Calculated properties

crystal; space group; method; remark; result
wurtzite-stannite Cu2HgGeS4; No. 31; r2SCAN with spin–orbit coupling; The undoped crystal's own electrons and holes change the coefficient by 10 μV/K or more up to 10¹⁹ per cm³ at 600 K and up to 10²⁰ at 900 K, and the second set's often at heavier doping and lower temperature too. Those values, of which some even have their sign reversed, hang on the gap, and on giving electrons and holes the same relaxation time. r2SCAN usually makes a gap too narrow. HSE06 gives these bands a gap of 1.18 eV; "thermoelectric power of the undoped crystal at room temperature -485 μV/K; thermoelectric power of the undoped crystal at 600 K -244 μV/K; thermoelectric power of the undoped crystal at 900 K -168 μV/K"
ordered Cd0.5Zn0.5O; No. 31; HSE06 with spin–orbit coupling; -; thermoelectric power of the undoped crystal at 900 K -617 μV/K
BaAg2SiSe4; No. 121; HSE06 with spin–orbit coupling; -; "thermoelectric power of the undoped crystal at 600 K -412 μV/K; thermoelectric power of the undoped crystal at 900 K -287 μV/K"
tin monoxide; No. 64; r2SCAN with spin–orbit coupling; -; "intrinsic Seebeck coefficient along the a axis at 900 K -790 μV/K; undoped b-axis Seebeck coefficient at 900 K -943 μV/K; intrinsic Scc(900 K) 187 μV/K"